Within DFT-r2SCAN, an N dangling bond (backed by two Si) with added F near the interface of Si3N4 on Si(001) (4.4 Å into the amorphous Si3N4 from interface 1) (remark: one site in one model; the site was built around H, so may be tight; a lower structure may be missing; not checked against measurements) is found to have a passivation reaction energy ΔE<sub>r</sub> (products minus reactants, F<sub>2</sub> molecules as the atom reservoir, E<sub>F</sub> at mid-gap of Si) of -0.80 eV and a reaction energy for passivation by HF with release of 1/2 H<sub>2</sub> (E<sub>F</sub> at Si mid-gap, negative = exothermic) of 2.01 eV.